* realgar (As4S4), phosphorus-on-sulfur substitution (PS): r2SCAN+rVV10, against HSE06's band edges defect's deepest level, from the nearer band edge 1.01 eV, defect's donor level, below the conduction-band bottom 2.03 eV, dopant acceptor level above the valence-band top 1.01 eV
* AgBaFTe (space group R-3m, No. 166), interstitial hydrogen (H(i)): a hydrogen-like model (on r2SCAN+rVV10's band mass) (remark: a hydrogen-like estimate) defect's deepest level, from the nearer band edge 0.12 eV, defect's acceptor level, above the valence-band top 0.12 eV
* B3GeNa (space group Amm2, No. 38), interstitial hydrogen (H(i)): r2SCAN+rVV10, against HSE06's band edges defect's deepest level, from the nearer band edge 0.52 eV, defect's donor level, below the conduction-band bottom 0.61 eV, formation energy of interstitial H⁺ at the valence-band top 1.42 eV
* As2GeTe4 (space group R-3m, No. 166), interstitial hydrogen (H(i)): r2SCAN+rVV10, against HSE06's band edges defect's deepest level, from the nearer band edge 0.10 eV, defect's donor level, below the conduction-band bottom 0.10 eV, defect's acceptor level, above the valence-band top 0.34 eV, formation energy of interstitial H⁺ at the valence-band top 1.42 eV
* KTlAl2As4S10 (space group P1), Ge on As's site: r2SCAN, against HSE06's band edges defect's deepest level, from the nearer band edge 1.18 eV, defect's acceptor level, above the valence-band top 1.18 eV
* ordered MgSe0.5S0.5 (space group R-3m, No. 166), lithium-on-magnesium substitution (LiMg): r2SCAN, against HSE06's band edges defect's deepest level, from the nearer band edge 0.24 eV, dopant acceptor level above the valence-band top 0.24 eV
* Zn2Be8PoTe9 (space group P1), interstitial H: r2SCAN+rVV10, against HSE06's band edges defect's deepest level, from the nearer band edge 0.76 eV, defect's donor level, below the conduction-band bottom 1.84 eV, defect's acceptor level, above the valence-band top 0.76 eV, formation energy of interstitial H⁺ at the valence-band top 1.38 eV
* Rb3TlCu2Nb2O2Te6 (space group P21), Sb on Te's site: r2SCAN, against HSE06's band edges defect's deepest level, from the nearer band edge 0.77 eV, defect's acceptor level, above the valence-band top 0.77 eV